DFT results

Crystal & Symmetry & Theory & Average volume per atom [Å^3/atom] \\
\hline
tetragonal SnSiGe2 & P-4m2 & DFT (r2SCAN) & 24.7 \\
tetragonal YPd5Sb & P4/mmm & hybrid DFT (HSE06) & 18.0 \\